Crystal, Space group, Method, Remark, Alloy formation energy referenced to the Im3̄m phases of antimony and bismuth [meV atom⁻¹]
BiSb₃, #225, PET-OMat-S (machine-learned potential), doubtful: the cell and its end members may not have kept one structure, 6.860
BiSb, Pm-3m, PBE+D3, doubtful: it includes the strain energy of another functional's geometry, -2.842